Computed values

Q: What does r2SCAN+rVV10 give for a free-standing (-111) film of 6 cation layers cut from monoclinic (P21/c) ZrO2 (with 2 H2O taken up on each face, doped with 1 Sr for Zr and 1 O vacancy per 44 Å² cell, dopants in the second cation layer) (remark: not checked against measurements; sensitive to the arrangement of H)?
A: The E_vac offset change vs. undoped film (dopant-side face − far face) is -0.62 eV.